Simulation summary

G₀W₀@r2SCAN predicts that KCuO2 (potassium copper oxide) (space group #63) has an offset of the lowest direct bandgap above the fundamental bandgap in one-shot GW before excitonic corrections of 0.41 eV. G₀W₀@r2SCAN gives BaLaMgSbO6 (space group #7) an offset of the lowest direct bandgap above the fundamental bandgap in one-shot GW before excitonic corrections of 0.07 eV.